Crystal; Symmetry; System; Theory; Remark; Result
ordered In0.5Al0.5P; P-4m2; rhenium incorporated on the aluminum sublattice (Re_Al); r²SCAN; the spin is unsure; on-site magnetic moment of Re in the -1 charge state, integrated over the PAW sphere 0.47 Bohr magnetons
ordered inverse spinel zinc orthostannate; P4₁22; Re at the Sn position; r²SCAN; the spin is unsure; on-site magnetic moment of Re in the 0 charge state, integrated over the PAW sphere 2.52 Bohr magnetons